First-principles data

crystal  symmetry  method  result
Ca6LaZn2  #12  DFT (r2SCAN)  mean Bader atomic volume of calcium 26.9 Å³; mean Bader atomic volume of lanthanum 41.1 Å³; mean Bader atomic volume of zinc 53.9 Å³
Mn2Pd3  #139  DFT (r2SCAN)  mean Bader atomic volume of manganese 11.2 Å³; mean Bader atomic volume of palladium 17.2 Å³
Br2CdCsI  #11  r2SCAN+rVV10  mean Bader atomic volume of cesium 39.0 Å³; mean Bader atomic volume of cadmium 20.5 Å³; mean Bader atomic volume of iodine 52.5 Å³; mean Bader atomic volume of bromine 40.4 Å³
NNiSiSr  #129  DFT (r2SCAN)  mean Bader atomic volume of strontium 16.9 Å³; mean Bader atomic volume of nickel 15.0 Å³; mean Bader atomic volume of silicon 11.8 Å³; mean Bader atomic volume of nitrogen 18.3 Å³